Computed values

Formula	System	Functional	Remark	Result
bare monoclinic HfO2(-111)	C atom (in C3H5O2; bonded to 2 O and C) of reacted EtCOOH (split into C3H5O2 (on Hf) and H (on O)), coverage 0.76 per nm²	HSE06 ΔSCF on r2SCAN+rVV10 geometries	not checked against measurements; other products may be lower; less sure, as electrons probably drifted into a level that the hole pulls down	core-level C 1s binding-energy shift (relative to C bonded to 2 O and C in gaseous EtCOOH) -1.05 eV
alpha-cristobalite SiO2 (101) surface carrying 4.9 × 10¹⁴ single silanols/cm²	band of the bend of OH bonded to Si (mixed with the Si-O stretch of OH bonded to Si; motion of the slab's own bonds; the lower in wavenumber of 2 such; one mode per cell) at the reacting site after the step Y-O-H* + HfCl4 → Y-O-HfCl3* + HCl (earlier: YCp3 binds at O-H and loses Cp as CpH, then H2O replaces the grafted group's Cp with OH, releasing CpH (twice)), 1.6 nm² cell	GGA-PBEsol	not checked against measurements; another conformer than in r2SCAN+rVV10; one OH had gained or lost an atom beforehand, which the equation doesn't show; the product may have lower forms; less sure, as it couples to atoms that were held; rough, from few k-points	infrared intensity (per cell, summed over both in-plane directions) 110 km/mol